SrCaU2O8 in P2/m | r2SCAN | highest zone-centre vibration of the computed cell 686.4 cm⁻¹ | energy of mixing from SrUO4 and CaUO4 in the R-3m structure 6.421 meV/atom
Hf<sub>6</sub>Ga<sub>2</sub>N in P-3m1 | PBEsol | highest zone-centre vibration of the computed cell 521.8 cm⁻¹
Pt3Te2Se in R32 | PET-MAD-S 1.6 (machine-learned potential) | highest zone-centre vibration of the computed cell 167.4 cm⁻¹
Ba<sub>4</sub>Mg<sub>4</sub>AsP<sub>3</sub>O<sub>2</sub> in Amm2 | SevenNet-l3i5 (machine-learned potential) | highest zone-centre vibration of the computed cell 298.6 cm⁻¹ | energy of mixing from Ba2Mg2As2O and Ba2Mg2P2O in the I4/mmm structure -3.092 meV/atom
Hf<sub>6</sub>VSb<sub>2</sub> in P-62m | r2SCAN | highest zone-centre vibration of the computed cell 297.2 cm⁻¹
Cs<sub>2</sub>PtIClBr<sub>2</sub> in Pm | r²SCAN+D3(BJ) | highest zone-centre vibration of the computed cell 297.5 cm⁻¹
ordered KNa<sub>0.5</sub>Li<sub>1.5</sub>NiO<sub>2</sub> in C222 | PET-OMat-S (machine-learned potential) | highest zone-centre vibration of the computed cell 660.2 cm⁻¹
Li<sub>6</sub>BiSb in C2/m | SevenNet-l3i5 (machine-learned potential) | highest zone-centre vibration of the computed cell 400.6 cm⁻¹ | energy of mixing from Li3Bi and Li3Sb in the P63/mmc structure 0.637 meV/atom
Mg<sub>2</sub>GeO<sub>4</sub> in R-3 | r2SCAN | highest zone-centre vibration of the computed cell 824.3 cm⁻¹
ordered PbHf<sub>0.5</sub>Zr<sub>0.5</sub>O<sub>3</sub> in R-3 | MACE-MPA-0 (machine-learned potential) | highest zone-centre vibration of the computed cell 746.8 cm⁻¹
V<sub>14</sub>PdIr in Pm-3m | HSE06 | highest zone-centre vibration of the computed cell 350.1 cm⁻¹ | energy of mixing from V7Ir and V7Pd in the Im-3m structure -6.368 meV/atom
MgLaInSiO6 in I-4 | MACE-MPA-0 (machine-learned potential) | highest zone-centre vibration of the computed cell 728.2 cm⁻¹
Sr4O2TeSe in Amm2 | SevenNet-l3i5 (machine-learned potential) | highest zone-centre vibration of the computed cell 386.9 cm⁻¹
Lu<sub>2</sub>SbPO<sub>8</sub> in P-42m | MACE-MPA-0 (machine-learned potential) | highest zone-centre vibration of the computed cell 876.7 cm⁻¹
Bi2In2GaSbSe9 in Cm | PET-OMat-S+D3(BJ) (machine-learned potential) | highest zone-centre vibration of the computed cell 207.7 cm⁻¹
LiBa<sub>2</sub>Sr<sub>2</sub>Bi<sub>3</sub>O<sub>12</sub> in Fmmm | MACE-MPA-0+D3(BJ) (machine-learned potential) | highest zone-centre vibration of the computed cell 706.5 cm⁻¹
Au4Cu2ZrPbTe8 in Amm2 | SevenNet-0 (machine-learned potential) | highest zone-centre vibration of the computed cell 173.8 cm⁻¹ | energy of mixing from Au2CuPbTe4 and Au2CuZrTe4 in the I-42m structure 3.084 meV/atom
BaMg<sub>2</sub>PNO<sub>8</sub> in P3 | MACE-MPA-0+D3(BJ) (machine-learned potential) | highest zone-centre vibration of the computed cell 1089 cm⁻¹
ordered PbCd<sub>3</sub>Se<sub>2</sub>Te<sub>1.5</sub>S<sub>0.5</sub> in Fmm2 | PET-OMat-S (machine-learned potential) | highest zone-centre vibration of the computed cell 240.3 cm⁻¹
ordered In<sub>0.75</sub>Ga<sub>0.25</sub>Sb<sub>0.5</sub>As<sub>0.5</sub> in Amm2 | PBEsol | highest zone-centre vibration of the computed cell 233.4 cm⁻¹ | energy of mixing from In3GaAs4 and In3GaSb4 in the Amm2 structure 2.603 meV/atom
ordered NaSbSe<sub>0.5</sub>S<sub>1.5</sub> in Pm | PET-OMat-S (machine-learned potential) | highest zone-centre vibration of the computed cell 249.5 cm⁻¹ | energy of mixing from NaSbSe2 and NaSbS2 in the R-3m structure 3.980 meV/atom
Ba3SrBi2S in Immm | AM05 | highest zone-centre vibration of the computed cell 298.5 cm⁻¹
Cs3KIn6 in I-4m2 | PET-OMat-S (machine-learned potential) | highest zone-centre vibration of the computed cell 158.2 cm⁻¹
Si8C2Sn5Ge in I-42m | PET-MAD-S 1.6 (machine-learned potential) | highest zone-centre vibration of the computed cell 462.6 cm⁻¹